r²SCAN+rVV10 on rescaled rev-vdW-DF2 geometries gives out-diffusion of hydrogen at the (111) face of copper (hydrogen at 2.0 atoms/nm², resurfacing from the most favorable site at most 2.15 Å deep to the most favorable surface site) an overall ΔE‡ (no ZPE correction) of 0.05 eV.